Calculated properties

r²SCAN gives Sr2Ca4SeTe5 in C2/m (+2% uniaxial strain along [010]) a m$_{h}$* (harmonic average over directions) of 0.384 mₑ, a ΔE vs. the undeformed cell of 2.254 meV per atom and an applied uniaxial stress (σ > 0 for tension) of 1.116 GPa.